Crystal  System  Functional  Remark  Defect level (0/-1) above E_V of 4H-SiC [eV]  0/-1 defect level measured down from the conduction-band bottom of 4H-SiC [eV]  ε(0/-1) − E_VBM, a-SiO2 [eV]  Depth of the (0/-1) defect level below the conduction band edge of amorphous SiO2 [eV]
O interstitial near the interface of SiO2 on the (0001) and (000-1) faces of 4H-SiC, model 3  0.3 Å into the 4H-SiC from interface 1, the Si face, (0001), of 4H-SiC against SiO2, bonded to 2 Si at charge 0, bonded to 2 Si at charge -2  HSE06  one site in one model; a metastable level; the defect moves or rebonds away from this site; its depth differs with its charge; this method missed its lab check  1.87  1.26  4.48  2.99